Computed values

When a neutral missing scandium atom (VSc) (14-fold site) in Sc4O [No. 221] (35-atom cell, O-rich) is calculated with r2SCAN+D3(BJ)-ATM (remark: doubtful: it includes the strain energy of another functional's geometry), the defect formation energy is 0.26 eV.

We ran DFT (PBEsol) on a neutral missing lanthanum atom (VLa) in Cu2LuLaO2Se2 [No. 99] (32-atom cell, from the pure elements) and found that its defect formation energy is 8.14 eV.

We ran DFT (r2SCAN) on a neutral lithium interstitial (Li_i) in NbHf2TiO8 [No. 65] (24-atom cell, from the pure elements) (remark: doubtful) and found that its defect formation energy is -0.43 eV.

We ran DFT (LDA) on a neutral Sn vacancy (next to 5 Sb and 1 Te) in Sn4Sb3Te [Cmmm] (32-atom cell, from the pure elements) and found that its defect formation energy is 1.06 eV.

When a neutral Ta vacancy (site 1 of 2) in ZrTa3C4 [R-3m] (32-atom cell, from the pure elements) is calculated with DFT (r2SCAN), the defect formation energy is 5.27 eV.

When a neutral missing silver atom (VAg) (6-fold site) in Ag16Ca6N [No. 229] (46-atom cell, from the pure elements) is calculated with DFT (LDA) (remark: doubtful: it includes the strain energy of another functional's geometry), the defect formation energy is 1.03 eV.

We ran DFT (r2SCAN) on a neutral antimony-on-arsenic antisite defect (SbAs) (site 2 of 2) in Ga6PAs2Sb3 [No. 8] (36-atom cell, from the pure elements) and found that its defect formation energy is 0.59 eV.

We ran DFT (PBEsol) on a neutral missing titanium atom (VTi) (7-fold site) in CoIr2Ti4 [No. 166] (28-atom cell, from the pure elements) and found that its defect formation energy is 2.50 eV.

We ran hybrid DFT (HSE06) on a neutral Pd-on-Cu antisite in NbPd6Cu [P4/mmm] (32-atom cell, from the pure elements) (remark: doubtful: it includes the strain energy of another functional's geometry) and found that its defect formation energy is 0.26 eV.

We ran MACE-MPA-0 (machine-learned potential) on a neutral iron-on-aluminum antisite defect (FeAl) in Al2PdFe2B2 [No. 65] (35-atom cell, from the pure elements) and found that its defect formation energy is 0.82 eV.

We ran hybrid DFT (HSE06) on a neutral zinc-on-germanium antisite defect (ZnGe) in SnZn2Ru4Ge [No. 123] (32-atom cell, from the pure elements) (remark: doubtful: it includes the strain energy of another functional's geometry) and found that its defect formation energy is 1.84 eV.

We ran SOGGA on a neutral tungsten-on-tantalum antisite defect (WTa) (12-fold site) in W5NbTa2 [No. 25] (32-atom cell, from the pure elements) (remark: doubtful: it includes the strain energy of another functional's geometry) and found that its defect formation energy is -0.08 eV.

We ran hybrid DFT (HSE06) on a neutral S vacancy (site 3 of 4) in MgCd5S6 [R3] (24-atom cell, from the pure elements) (remark: doubtful: it includes the strain energy of another functional's geometry) and found that its defect formation energy is 2.92 eV.

When a neutral Fe vacancy (site 3 of 3) in Fe5Pt2Ni [Pbam] (32-atom cell, from the pure elements) is calculated with SevenNet-0 (machine-learned potential) (remark: doubtful: it relaxed to a cell whose proportions differ from the given one's by over 8%), the defect formation energy is 0.92 eV.

We ran MS1 on a neutral missing indium atom (VIn) (site 5 of 6) in In6NPAs4 [No. 6] (24-atom cell, from the pure elements) (remark: doubtful: it includes the strain energy of another functional's geometry) and found that its defect formation energy is 2.45 eV.

When a neutral oxygen interstitial (O_i) in MoW3TaN5 [No. 156] (40-atom cell, from the pure elements) is calculated with r2SCAN+D3(BJ)-ATM, the defect formation energy is 3.79 eV.

When a neutral missing oxygen atom (VO) (site 2 of 3) in KTaO3 (potassium tantalate) [No. 12] (30-atom cell, from the pure elements) is calculated with hybrid DFT (HSE06), the defect formation energy is 6.57 eV.

When a neutral Ni interstitial in Ni3Ga7 [Im-3m] (40-atom cell, Ga-rich) is calculated with DFT (r2SCAN), the defect formation energy is 1.54 eV.

When a neutral Rh vacancy in RhPO5 [C2/c] (28-atom cell, from the pure elements) is calculated with hybrid DFT (HSE06) (remark: doubtful: it includes the strain energy of another functional's geometry), the defect formation energy is 7.94 eV.

When a neutral native gallium interstitial (Ga_i) in Ga6NAs4Sb [No. 8] (36-atom cell, from the pure elements) is calculated with hybrid DFT (HSE06) (remark: doubtful: it includes the strain energy of another functional's geometry), the defect formation energy is 0.66 eV.

We ran DFT (r2SCAN) on a neutral niobium-on-manganese antisite defect (NbMn) (next to 8 Ti) in Mn3NbTi2 [No. 123] (24-atom cell, from the pure elements) and found that its defect formation energy is 1.12 eV.

We ran r2SCAN+SOC on a neutral Te-on-W antisite (site 3 of 4) in W4STe7 [Cm] (24-atom cell, from the pure elements) (remark: doubtful: it includes the strain energy of another functional's geometry) and found that its defect formation energy is 3.31 eV.

We ran BEEF-vdW on a neutral missing gallium atom (VGa) (next to 3 Pd, 2 Rh and 6 Ti) in Ga2PdRhTi2 [No. 187] (36-atom cell, from the pure elements) (remark: doubtful: it includes the strain energy of another functional's geometry) and found that its defect formation energy is 1.66 eV.

When a neutral missing zirconium atom (VZr) in ZrGe (zirconium monogermanide) [No. 63] (24-atom cell, Zr-rich) is calculated with DFT (PBEsol), the defect formation energy is 2.92 eV.

We ran DFT (r2SCAN) on a neutral Si-on-Pt antisite (site 4 of 4) in TiPt4Pd3Si8 [Pm] (32-atom cell, from the pure elements) and found that its defect formation energy is 3.09 eV.

We ran DFT (r2SCAN) on a neutral In-on-As antisite (site 1 of 3) in In5Al2PAs6 [I-4m2] (28-atom cell, from the pure elements) and found that its defect formation energy is 2.87 eV.

When a neutral Mo vacancy (site 2 of 4) in NbMo15 [Pm-3m] (32-atom cell, Mo-rich) is calculated with DFT (r2SCAN), the defect formation energy is 3.30 eV.

When a neutral missing magnesium atom (VMg) in PdPtMg2 [No. 65] (32-atom cell, from the pure elements) is calculated with PET-OMat-S (machine-learned potential), the defect formation energy is 2.30 eV.

When a neutral missing antimony atom (VSb) (site 2 of 4) in Ga5InSb6 [No. 146] (24-atom cell, from the pure elements) is calculated with SCAN+rVV10 (remark: doubtful: it includes the strain energy of another functional's geometry), the defect formation energy is 3.10 eV.

When a neutral molybdenum-on-arsenic antisite defect (MoAs) in ordered MoAs0.5P0.5 [No. 187] (36-atom cell, from the pure elements) is calculated with PET-MAD-S 1.6 (machine-learned potential), the defect formation energy is 3.33 eV.

We ran MACE-MPA-0 (machine-learned potential) on a neutral missing niobium atom (VNb) (site 1 of 5) in AlNb14Ti [No. 123] (32-atom cell, from the pure elements) and found that its defect formation energy is 2.58 eV.

We ran r2SCAN+D3(BJ) on a neutral Ti vacancy in TiPt3S8 [P-3m1] (48-atom cell, from the pure elements) and found that its defect formation energy is 8.13 eV.